DFT results

DFT (LDA) predicts that Sn₂Au₅Ag (I4/mmm, No. 139) has a density of states N(E) averaged over approximately EF ± 0.2 eV of 0.360 states/eV per atom.